First-principles data

| formula | symmetry | functional | remark | bulk modulus [GPa] |
|---|---|---|---|---|
| CoPt4Ni3Si4 | Pm, no. 6 | SevenNet-0 (machine-learned potential) | - | 210 |
| Hg4P6N12O | I-43m, no. 217 | LDA | - | 179 |
| USn3 | Pm-3m | HSE06 | not the ground state; doubtful | 61 |
| ReIr3 | P63/mmc | PBEsol | - | 398 |